Calculated properties

Crystal & Case & Theory & Remark & Bader net atomic charge of the reacting W at the saddle point [e] & Bader net atomic charge of the reacting Hf at the saddle point [e] & Bader net atomic charge of the reacting Cl at the saddle point [e] \\
\hline
clean W(110) surface & reaction HfCl4 → HfCl3* + Cl* at a full inhibitor layer of 1,2-ethanedithiol (bound by ethanedithiol → C2H4* + 2 S* + H2; 2.0 per nm²), supercell area of 1.48 nm² & r2SCAN+rVV10 & an unconfirmed saddle; the inhibitors move aside, over an unknown barrier & 0.20 & 2.32 & -0.65 \\